{"formula": "double perovskite Sr2CoUO6", "xc": "r²SCAN+U", "rms displacement at 298 K (Sr, a) [Å]": 0.087, "rms displacement at 298 K (Sr, b) [Å]": 0.091, "rms displacement at 298 K (Sr, c) [Å]": 0.088, "rms displacement at 298 K (Co, a) [Å]": 0.072, "rms displacement at 298 K (Co, b) [Å]": 0.073, "rms displacement at 298 K (Co, c) [Å]": 0.070}
{"formula": "CaAl2O4", "sg": "P21/c", "xc": "r2SCAN", "rms displacement at 298 K (Ca, a) [Å]": 0.092, "rms displacement at 298 K (Ca, b) [Å]": 0.095, "rms displacement at 298 K (Ca, c) [Å]": 0.093, "rms displacement at 298 K (Al, a) [Å]": 0.076, "rms displacement at 298 K (Al, b) [Å]": 0.069, "rms displacement at 298 K (Al, c) [Å]": 0.068}
{"formula": "Ag2BeSnS4", "sg": "I-42m, no. 121", "xc": "r2SCAN", "rms displacement at 298 K (S, c) [Å]": 0.109, "rms displacement at 298 K (S, perpendicular to c) [Å]": 0.112}
{"formula": "C4H8MnN2O6", "sg": "C2/c, no. 15", "xc": "r²SCAN+U+rVV10", "rms displacement at 298 K (N, a) [Å]": 0.229, "rms displacement at 298 K (N, b) [Å]": 0.160, "rms displacement at 298 K (N, c) [Å]": 0.197, "rms displacement at 298 K (H, a) [Å]": 0.311, "rms displacement at 298 K (H, b) [Å]": 0.184, "rms displacement at 298 K (H, c) [Å]": 0.267}
{"formula": "K3Lu(PO4)2", "sg": "P2_1/m, no. 11", "xc": "r2SCAN", "rms displacement at 298 K (P, a) [Å]": 0.085, "rms displacement at 298 K (P, b) [Å]": 0.071, "rms displacement at 298 K (P, c) [Å]": 0.071, "rms displacement at 298 K (O, a) [Å]": 0.123, "rms displacement at 298 K (O, b) [Å]": 0.109, "rms displacement at 298 K (O, c) [Å]": 0.107}
{"formula": "Sr2TbCu2GaO7", "sg": "Ima2", "xc": "r2SCAN", "rms displacement at 298 K (O, a) [Å]": 0.092, "rms displacement at 298 K (O, b) [Å]": 0.088, "rms displacement at 298 K (O, c) [Å]": 0.087}
{"formula": "ZnFeTi(PO4)3", "sg": "R3c", "xc": "r²SCAN+U", "rms displacement at 298 K (P, c) [Å]": 0.077, "rms displacement at 298 K (P, perpendicular to c) [Å]": 0.064, "rms displacement at 298 K (O, c) [Å]": 0.099, "rms displacement at 298 K (O, perpendicular to c) [Å]": 0.098}
{"formula": "MnSc2TeO8", "sg": "Cmmm", "xc": "r²SCAN+U", "rms displacement at 298 K (Mn, a) [Å]": 0.053, "rms displacement at 298 K (Mn, b) [Å]": 0.060, "rms displacement at 298 K (Mn, c) [Å]": 0.051, "rms displacement at 298 K (Sc, a) [Å]": 0.066, "rms displacement at 298 K (Sc, b) [Å]": 0.073, "rms displacement at 298 K (Sc, c) [Å]": 0.053}